Simulation summary

Task: estimate the r2SCAN+rVV10 result for the band of the antisymmetric C-H stretch of CH3 bonded to N (the higher in wavenumber of 2 such; 4 modes per cell) at the reacting site after the step O-H* + SiMe2(NMe2)2 → O-SiMe(NMe2)2* + CH4 on amorphous SiO2 surface with 4.1 OH groups per nm² (cell area 1.5 nm²) (remark: such values missed their lab check in r2SCAN+rVV10; one small patch, and a learned potential made the glass; the product may have lower forms).
Answer: minimum harmonic wavenumber among the band's modes 3091 cm-1 and position of the band's highest-lying mode in the harmonic approximation 3117 cm-1